Simulation summary

We ran LDA on ordered Zn<sub>0.5</sub>Cd<sub>0.5</sub>Te (space group P-4m2, No. 115) and found that its highest zone-center phonon frequency of the computed cell is 183.5 cm⁻¹ and its energy of mixing ΔE<sub>mix</sub> (reference states: ZnTe and CdTe, both in space group F-43m) is 10.90 meV atom⁻¹.

We ran r2SCAN on a (0 1 0)-oriented surface of marcasite-type chromium diantimonide (10.3 Å film) (remark: not the ground state) and found that its near-Fermi-level density of states (DOS, window half-width ≈ 0.2 eV) is 0.434 states/eV per atom, its spin polarization P close to the Fermi level is 38.38 % and its highest spin moment of any atom is 3.516 μB.